Calculated properties

| compound | space group | system | theory | remark | result |
|---|---|---|---|---|---|
| LiTaPtZn | F-43m | - | r²SCAN | - | atomic volume 14.5 Å^3/atom |
| Ba2Ag5BiSe5S | Cm | - | r2SCAN+rVV10 | - | formation enthalpy -0.86 eV per atom |
| RhAsSe | P213 | at 5 GPa | r²SCAN | - | calculated energy band gap 1.18 eV |
| Mg2GeSiP4 | I-4 | - | r²SCAN | without LO-TO splitting | maximum zone-center phonon frequency (no LO-TO splitting) 470 cm⁻¹ |